DFT-PBEsol run on ThCr2Si2-type BaNi₂As₂, -1.5% strain applied along the [001] axis finished: DOS within ~0.2 eV of EF = 0.762 states/eV per atom, total energy per atom referenced to zero strain = 0.542 meV atom⁻¹, uniaxial stress (tension positive) = -0.518 GPa
DFT-PBE run on SnGe₃ in C2/m (remark: doubtful) finished: DOS within ~0.2 eV of EF = 0.071 states/eV per atom
revPBE run on TaZn₂ in Fd3̄m finished: DOS within ~0.2 eV of EF = 0.431 states/eV per atom
DFT (r2SCAN) run on ReSSe, 2D form finished: DOS within ~0.2 eV of EF = 0.779 states/eV per atom
DFT (LDA) run on Mg₄GaSb in R3̄m finished: DOS within ~0.2 eV of EF = 0.141 states/eV per atom
DFT-PBEsol run on TiSTe, 2D form finished: DOS within ~0.2 eV of EF = 0.298 states/eV per atom
WC run on RuCo₂Si₆ in P3̄m1 finished: DOS within ~0.2 eV of EF = 0.349 states/eV per atom
DFT-PBEsol run on Cs₂CuF₆ in Fm3̄m finished: DOS within ~0.2 eV of EF = 0.606 states/eV per atom, spin polarization P close to the Fermi level = 99.89 %, maximum atom-resolved spin moment = 0.479 μB
DFT-PBE run on GeSi₄C₄Sn in R3m finished: DOS within ~0.2 eV of EF = 0.125 states/eV per atom
MS2 run on W₂Nb₂Si₃Ge in Pmm2 finished: DOS within ~0.2 eV of EF = 0.531 states/eV per atom
TPSS run on eta-AuSn₄ in Ccce finished: DOS within ~0.2 eV of EF = 0.435 states/eV per atom
RPBE run on D022 vanadium trialuminide (remark: doubtful) finished: DOS within ~0.2 eV of EF = 0.213 states/eV per atom
DFT-PBE run on TaHf₅ in P6̄2m, in the ScHf₅ lattice finished: DOS within ~0.2 eV of EF = 1.160 states/eV per atom
r²SCAN+rVV10 run on MoReS3Te in P3m1 finished: DOS within ~0.2 eV of EF = 0.351 states/eV per atom
DFT-PBEsol run on rock-salt lanthanum monosulfide, at a pressure of 6 GPa finished: DOS within ~0.2 eV of EF = 0.508 states/eV per atom, average band velocity magnitude at EF = 7.648 10⁵ m/s
LAK run on B2 ruthenium aluminide in Pm3̄m finished: DOS within ~0.2 eV of EF = 0.776 states/eV per atom, average band velocity magnitude at EF = 5.696 10⁵ m/s